Computed values

a-In-Zn-O (cation ratio In:Zn = 1:1), O atom (neighbours Zn at 1.98 Å (which has 4 O), Zn at 2.02 Å (3 O), Zn at 2.02 Å (4 O), In at 2.17 Å (6 O); 2.92 Å from the defect) at an O vacancy (charge +1; the missing O was bonded to 1 In and 2 Zn; nearest metals Zn at 1.7 Å, Zn at 2.0 Å, In at 2.4 Å, In at 3.4 Å and Zn at 3.6 Å) by DFT-r2SCAN (remark: a learned potential made the glass; the structure isn't a minimum in HSE06; it may ionize in a larger cell; this form is never the stable one in HSE06) -> integrated s spin density within the atom's PAW sphere 0.003 electrons, atomic p spin population (PAW sphere) 0.028 electrons
a-InGaZnO4 (low density, 5.53 g/cc), Zn atom (neighbours O at 1.89, 1.94, 2.07, 2.19 and 2.37 Å; nearest metal Ga at 2.92 Å; 3.93 Å from the defect) at interstitial H (charge 0; as H on metal; nearest metals Zn at 1.7 Å, Zn at 1.8 Å, Ga at 3.1 Å, Zn at 3.4 Å and Ga at 3.6 Å) by DFT-r2SCAN (remark: a learned potential made the glass; the structure isn't a minimum in HSE06; this form is never the stable one in HSE06) -> integrated s spin density within the atom's PAW sphere -0.003 electrons, atomic p spin population (PAW sphere) -0.001 electrons, d contribution to the atomic spin moment inside the PAW sphere 0.018 electrons
a-InGaZnO (In:Ga:Zn = 1:3:2), O atom (neighbours Ga at 1.84 Å (which has 4 O), Ga at 2.05 Å (6 O), In at 2.16 Å (5 O); 3.23 Å from the defect) at an O vacancy (charge +1; the missing O was bonded to 1 In and 2 Zn; nearest metals In at 2.0 Å, Zn at 2.0 Å, Zn at 2.5 Å, In at 3.4 Å and In at 3.4 Å) by HSE06 on r²SCAN geometries (remark: a learned potential made the glass; this form is never the stable one in HSE06) -> integrated s spin density within the atom's PAW sphere 0.004 electrons, atomic p spin population (PAW sphere) 0.047 electrons
a-In-Ga-O (cation ratio In:Ga = 1:5), Ga atom (neighbours O at 1.83, 1.83, 1.88 and 1.98 Å; nearest metal Ga at 2.81 Å; 2.06 Å from the defect) at an O vacancy (charge +1; the missing O was bonded to 1 In and 2 Ga; nearest metals Ga at 2.1 Å, In at 2.1 Å, Ga at 2.6 Å, Ga at 2.9 Å and Ga at 3.4 Å) by DFT-r2SCAN (remark: a learned potential made the glass; it may ionize in a larger cell; this form is never the stable one in HSE06) -> integrated s spin density within the atom's PAW sphere 0.020 electrons, atomic p spin population (PAW sphere) 0.012 electrons, d contribution to the atomic spin moment inside the PAW sphere 0.005 electrons
a-InGaZnO (In:Ga:Zn = 1:4:1), In atom (neighbours O at 2.05, 2.08, 2.11, 2.19 and 2.27 Å; nearest metal Ga at 2.92 Å; 3.87 Å from the defect) at an O vacancy (charge +1; the missing O was bonded to 3 Ga; nearest metals Ga at 1.8 Å, Ga at 2.0 Å, Ga at 2.2 Å, Ga at 3.1 Å and Zn at 3.1 Å) by DFT-r2SCAN (remark: a learned potential made the glass; it may ionize in a larger cell; this form is never the stable one in HSE06) -> integrated s spin density within the atom's PAW sphere 0.007 electrons, atomic p spin population (PAW sphere) 0.001 electrons, d contribution to the atomic spin moment inside the PAW sphere 0.000 electrons
a-In-Zn-O (cation ratio In:Zn = 1:2), In atom (neighbours O at 2.06, 2.08, 2.15, 2.18 and 2.40 Å; nearest metal Zn at 3.03 Å; 3.04 Å from the defect) at interstitial H (charge 0; as H on metal; nearest metals Zn at 2.2 Å, In at 2.5 Å, In at 2.6 Å, In at 2.9 Å and Zn at 3.0 Å) by DFT-r2SCAN (remark: a learned potential made the glass; the structure isn't a minimum in HSE06; this form is never the stable one in HSE06) -> integrated s spin density within the atom's PAW sphere -0.001 electrons, atomic p spin population (PAW sphere) -0.001 electrons, d contribution to the atomic spin moment inside the PAW sphere 0.000 electrons
a-InGaZnO (In:Ga:Zn = 4:2:3), O atom (neighbours Ga at 1.87 Å (which has 3 O), Zn at 2.08 Å (5 O), In at 2.12 Å (6 O), In at 2.28 Å (6 O); 3.2 Å from the defect) at an O vacancy (charge +1; the missing O was bonded to 1 In, 1 Ga and 1 Zn; nearest metals Ga at 1.9 Å, Zn at 2.4 Å, In at 2.5 Å, Zn at 2.9 Å and In at 3.5 Å) by LAK on r²SCAN geometries (remark: a learned potential made the glass; it may ionize in a larger cell; this form is never the stable one in HSE06) -> integrated s spin density within the atom's PAW sphere 0.006 electrons, atomic p spin population (PAW sphere) 0.042 electrons
a-InGaZnO (In:Ga:Zn = 4:1:1), H atom (neighbours Zn at 1.74 Å (which has 4 O), In at 2.08 Å (5 O), In at 2.09 Å (5 O); nearest O at 2.58 and 2.72 Å) at an O vacancy holding one H (charge 0; as H on metal; the missing O was bonded to 3 In and 1 Zn; nearest metals Zn at 1.6 Å, In at 2.1 Å, In at 2.2 Å, In at 3.6 Å and In at 3.6 Å) by DFT-r2SCAN (remark: a learned potential made the glass; this form is never the stable one in HSE06) -> integrated s spin density within the atom's PAW sphere 0.002 electrons
a-InGaZnO (In:Ga:Zn = 2:1:2), O atom (neighbours Zn at 1.98 Å (which has 4 O), In at 2.12 Å (6 O), In at 2.14 Å (3 O); 3.44 Å from the defect) at an O vacancy holding one H (charge 0; as H on metal; the missing O was bonded to 2 In and 1 Ga; nearest metals Ga at 1.6 Å, In at 1.8 Å, In at 3.2 Å, Ga at 3.2 Å and Zn at 3.5 Å) by HSE06 on r²SCAN geometries (remark: a learned potential made the glass; this form is never the stable one in HSE06) -> integrated s spin density within the atom's PAW sphere 0.005 electrons, atomic p spin population (PAW sphere) 0.079 electrons
a-Ga-Zn-O (cation ratio Ga:Zn = 1:1), Zn atom (neighbours O at 1.97, 1.99, 1.99 and 2.04 Å; nearest metal Ga at 2.77 Å; 5.29 Å from the defect) at an O vacancy (charge +1; the missing O was bonded to 2 Ga and 1 Zn; nearest metals Ga at 1.5 Å, Ga at 2.0 Å, Zn at 2.1 Å, Ga at 3.3 Å and Ga at 3.4 Å) by DFT-r2SCAN (remark: a learned potential made the glass; this form is never the stable one in HSE06) -> integrated s spin density within the atom's PAW sphere 0.003 electrons, atomic p spin population (PAW sphere) 0.002 electrons, d contribution to the atomic spin moment inside the PAW sphere 0.001 electrons
a-InGaZnO (In:Ga:Zn = 1:3:6), Ga atom (neighbours O at 1.81, 1.81, 1.87 and 1.99 Å; nearest metal Zn at 2.87 Å; 5.68 Å from the defect) at an O vacancy holding one H (charge 0; as H on metal; the missing O was bonded to 1 Ga and 3 Zn; nearest metals Ga at 1.8 Å, Zn at 1.9 Å, Zn at 2.2 Å, Zn at 2.7 Å and Zn at 3.3 Å) by DFT-r2SCAN (remark: a learned potential made the glass; this form is never the stable one in HSE06) -> integrated s spin density within the atom's PAW sphere 0.005 electrons, atomic p spin population (PAW sphere) 0.019 electrons, d contribution to the atomic spin moment inside the PAW sphere 0.017 electrons
a-Ga-Zn-O (cation ratio Ga:Zn = 2:1), Ga atom (neighbours O at 1.78, 1.81 and 1.83 Å; nearest metal Zn at 3.01 Å; 1.86 Å from the defect) at an O vacancy (charge +1; the missing O was bonded to 3 Ga; nearest metals Ga at 1.6 Å, Ga at 1.9 Å, Ga at 2.2 Å, Zn at 3.4 Å and Ga at 3.5 Å) by DFT-r2SCAN (remark: a learned potential made the glass; this form is never the stable one in HSE06) -> integrated s spin density within the atom's PAW sphere 0.013 electrons, atomic p spin population (PAW sphere) 0.034 electrons, d contribution to the atomic spin moment inside the PAW sphere 0.013 electrons
amorphous In-Ga-Zn oxide (In:Ga:Zn = 2:3:1), In atom (neighbours O at 2.06, 2.13, 2.14, 2.19, 2.26 and 2.53 Å; nearest metal Ga at 3.07 Å; 4.97 Å from the defect) at an O vacancy holding one H (charge 0; as H on metal; the missing O was bonded to 2 In and 2 Ga; nearest metals In at 1.7 Å, Zn at 1.8 Å, Ga at 2.2 Å, Ga at 3.2 Å and Ga at 3.6 Å) by HSE06 on r²SCAN geometries (remark: a learned potential made the glass; it may ionize in a larger cell; this form is never the stable one in HSE06) -> integrated s spin density within the atom's PAW sphere 0.003 electrons, atomic p spin population (PAW sphere) 0.001 electrons, d contribution to the atomic spin moment inside the PAW sphere 0.000 electrons
a-InGaZnO (In:Ga:Zn = 10:1:1), In atom (neighbours O at 2.05, 2.15, 2.17, 2.17 and 2.25 Å; nearest metal Ga at 3.09 Å; 4.56 Å from the defect) at an O vacancy (charge +1; the missing O was bonded to 2 In and 1 Ga; nearest metals Ga at 2.0 Å, In at 2.3 Å, In at 2.7 Å, Zn at 3.6 Å and Ga at 3.8 Å) by LAK on r²SCAN geometries (remark: a learned potential made the glass; this form is never the stable one in HSE06) -> integrated s spin density within the atom's PAW sphere 0.006 electrons, atomic p spin population (PAW sphere) 0.002 electrons, d contribution to the atomic spin moment inside the PAW sphere 0.000 electrons
amorphous Ga-Zn oxide (Ga:Zn = 5:1), Ga atom (neighbours O at 1.90, 1.91, 1.93, 1.95 and 1.96 Å; nearest metal Ga at 2.89 Å; 4.76 Å from the defect) at an O vacancy holding one H (charge 0; as H on metal; the missing O was bonded to 2 Ga and 1 Zn; nearest metals Ga at 1.9 Å, Ga at 2.0 Å, Zn at 2.3 Å, Ga at 3.2 Å and Ga at 3.3 Å) by HSE06 on r²SCAN geometries (remark: a learned potential made the glass; it may ionize in a larger cell; this form is never the stable one in HSE06) -> integrated s spin density within the atom's PAW sphere 0.002 electrons, atomic p spin population (PAW sphere) 0.000 electrons, d contribution to the atomic spin moment inside the PAW sphere 0.000 electrons
a-InGaZnO (In:Ga:Zn = 3:2:1), O atom (neighbours Ga at 1.80 Å (which has 4 O), Ga at 1.84 Å (3 O), Zn at 1.97 Å (4 O); 3.05 Å from the defect) at an O vacancy (charge +1; the missing O was bonded to 1 In, 1 Ga and 1 Zn; nearest metals Ga at 1.9 Å, Zn at 2.5 Å, In at 2.6 Å, In at 3.1 Å and Ga at 3.4 Å) by LAK on r²SCAN geometries (remark: a learned potential made the glass; it may ionize in a larger cell; this form is never the stable one in HSE06) -> integrated s spin density within the atom's PAW sphere 0.005 electrons, atomic p spin population (PAW sphere) 0.041 electrons
a-InGaZnO (In:Ga:Zn = 1:1:2), O atom (neighbours Zn at 1.87 Å (which has 3 O), Zn at 1.97 Å (4 O), In at 2.05 Å (6 O); 4.19 Å from the defect) at an O vacancy holding one H (charge 0; as H on metal; the missing O was bonded to 1 Ga and 2 Zn; nearest metals Ga at 1.8 Å, Zn at 2.1 Å, Zn at 2.7 Å, Zn at 2.8 Å and Zn at 3.7 Å) by DFT-r2SCAN (remark: a learned potential made the glass; it may ionize in a larger cell; this form is never the stable one in HSE06) -> integrated s spin density within the atom's PAW sphere 0.006 electrons, atomic p spin population (PAW sphere) 0.056 electrons
a-In-Zn-O (cation ratio In:Zn = 1:3), Zn atom (neighbours O at 1.89, 1.90 and 1.95 Å; H at 1.74 Å; nearest metal Zn at 2.70 Å; 1.74 Å from the defect) at interstitial H (charge 0; as H on metal; nearest metals Zn at 1.7 Å, Zn at 1.9 Å, In at 2.1 Å, In at 2.7 Å and Zn at 3.1 Å) by LAK on r²SCAN geometries (remark: a learned potential made the glass; the structure isn't a minimum in HSE06; this form is never the stable one in HSE06) -> integrated s spin density within the atom's PAW sphere -0.007 electrons, atomic p spin population (PAW sphere) 0.014 electrons, d contribution to the atomic spin moment inside the PAW sphere 0.046 electrons
amorphous In-Ga-Zn oxide (In:Ga:Zn = 5:1:6), O atom (neighbours Ga at 1.88 Å (which has 4 O), Zn at 1.95 Å (3 O), Zn at 2.10 Å (5 O), In at 2.14 Å (5 O); 2.62 Å from the defect) at an O vacancy (charge +1; the missing O was bonded to 1 In, 1 Ga and 2 Zn; nearest metals Zn at 1.8 Å, Zn at 1.8 Å, In at 2.6 Å, Ga at 2.9 Å and Zn at 3.5 Å) by DFT-r2SCAN (remark: a learned potential made the glass; it may ionize in a larger cell; this form is never the stable one in HSE06) -> integrated s spin density within the atom's PAW sphere 0.006 electrons, atomic p spin population (PAW sphere) 0.037 electrons
a-InGaZnO (In:Ga:Zn = 2:1:1), In atom (neighbours O at 2.07, 2.09, 2.15, 2.25, 2.40 and 2.47 Å; nearest metal Zn at 3.03 Å; 4.48 Å from the defect) at an O vacancy (charge +1; the missing O was bonded to 3 In and 1 Zn; nearest metals In at 1.4 Å, In at 2.5 Å, In at 2.6 Å, Zn at 2.6 Å and Zn at 3.6 Å) by LAK on r²SCAN geometries (remark: a learned potential made the glass; it may ionize in a larger cell; this form is never the stable one in HSE06) -> integrated s spin density within the atom's PAW sphere 0.006 electrons, atomic p spin population (PAW sphere) 0.003 electrons, d contribution to the atomic spin moment inside the PAW sphere 0.001 electrons
a-In-Zn-O (cation ratio In:Zn = 2:1), In atom (neighbours O at 2.09, 2.10, 2.17, 2.22, 2.23 and 2.62 Å; nearest metal Zn at 2.97 Å; 5.44 Å from the defect) at an O vacancy (charge +1; the missing O was bonded to 2 In and 2 Zn; nearest metals In at 1.8 Å, Zn at 2.3 Å, Zn at 2.6 Å, In at 2.6 Å and Zn at 3.3 Å) by LAK on r²SCAN geometries (remark: a learned potential made the glass; it may ionize in a larger cell; this form is never the stable one in HSE06) -> integrated s spin density within the atom's PAW sphere 0.002 electrons, atomic p spin population (PAW sphere) 0.001 electrons, d contribution to the atomic spin moment inside the PAW sphere 0.000 electrons
a-InGaZnO (In:Ga:Zn = 3:1:2), O atom (neighbours Zn at 1.96 Å (which has 4 O), In at 2.04 Å (5 O), In at 2.10 Å (6 O); 2.44 Å from the defect) at interstitial H (charge 0; as H on metal; nearest metals Zn at 1.7 Å, In at 2.6 Å, In at 2.7 Å, Zn at 3.0 Å and Ga at 3.0 Å) by DFT-r2SCAN (remark: a learned potential made the glass; the structure isn't a minimum in HSE06; this form is never the stable one in HSE06) -> integrated s spin density within the atom's PAW sphere 0.007 electrons, atomic p spin population (PAW sphere) 0.080 electrons
a-InGaZnO (In:Ga:Zn = 2:1:3), In atom (neighbours O at 2.09, 2.20, 2.24, 2.27 and 2.31 Å; nearest metal Zn at 2.96 Å; 1.83 Å from the defect) at an O vacancy holding one H (charge 0; as H on metal; the missing O was bonded to 2 In, 1 Ga and 1 Zn; nearest metals In at 1.7 Å, In at 1.8 Å, Ga at 2.5 Å, Zn at 2.6 Å and Zn at 3.2 Å) by DFT-r2SCAN (remark: a learned potential made the glass; this form is never the stable one in HSE06) -> integrated s spin density within the atom's PAW sphere 0.048 electrons, atomic p spin population (PAW sphere) 0.047 electrons, d contribution to the atomic spin moment inside the PAW sphere 0.017 electrons
a-InGaZnO (In:Ga:Zn = 1:1:4), O atom (neighbours Ga at 1.85 Å (which has 3 O), Ga at 1.85 Å (4 O), Zn at 1.99 Å (4 O); 3.13 Å from the defect) at an O vacancy (charge +1; the missing O was bonded to 1 Ga and 2 Zn; nearest metals Ga at 1.8 Å, Zn at 2.0 Å, Zn at 2.3 Å, Zn at 3.1 Å and Zn at 3.1 Å) by HSE06 on r²SCAN geometries (remark: a learned potential made the glass; this form is never the stable one in HSE06) -> integrated s spin density within the atom's PAW sphere 0.005 electrons, atomic p spin population (PAW sphere) 0.050 electrons
a-In-Ga-O (cation ratio In:Ga = 2:1), In atom (neighbours O at 2.04, 2.08, 2.16 and 2.51 Å; nearest metal In at 3.10 Å; 1.86 Å from the defect) with the most spin in its sphere at an O vacancy (charge +1; the missing O was bonded to 3 In and 1 Ga; nearest metals In at 1.9 Å, In at 2.1 Å, Ga at 2.2 Å, In at 2.7 Å and Ga at 3.3 Å) by DFT-r2SCAN (remark: a learned potential made the glass; this form is never the stable one in HSE06) -> integrated s spin density within the atom's PAW sphere 0.111 electrons, atomic p spin population (PAW sphere) 0.083 electrons, d contribution to the atomic spin moment inside the PAW sphere 0.006 electrons
amorphous Ga2O3, Ga atom (neighbours O at 1.88, 1.89, 1.90, 2.01 and 2.09 Å; nearest metal Ga at 2.80 Å; 4.26 Å from the defect) at an O vacancy (charge +1; the missing O was bonded to 2 Ga; nearest metals Ga at 1.8 Å, Ga at 1.9 Å, Ga at 2.6 Å, Ga at 3.6 Å and Ga at 3.6 Å) by DFT-r2SCAN (remark: a learned potential made the glass; the structure isn't a minimum in HSE06; this form is never the stable one in HSE06) -> integrated s spin density within the atom's PAW sphere 0.001 electrons, atomic p spin population (PAW sphere) 0.002 electrons, d contribution to the atomic spin moment inside the PAW sphere 0.001 electrons
a-In-Ga-O (cation ratio In:Ga = 1:1), In atom (neighbours O at 2.07, 2.19, 2.22 and 2.60 Å; nearest metal Ga at 2.89 Å; 3.34 Å from the defect) with the most spin in its sphere at an O vacancy holding one H (charge 0; as H on metal; the missing O was bonded to 3 In; nearest metals In at 1.9 Å, In at 2.1 Å, Ga at 3.2 Å, In at 3.3 Å and In at 3.5 Å) by LAK on r²SCAN geometries (remark: a learned potential made the glass; it may ionize in a larger cell; this form is never the stable one in HSE06) -> integrated s spin density within the atom's PAW sphere 0.251 electrons, atomic p spin population (PAW sphere) 0.071 electrons, d contribution to the atomic spin moment inside the PAW sphere -0.003 electrons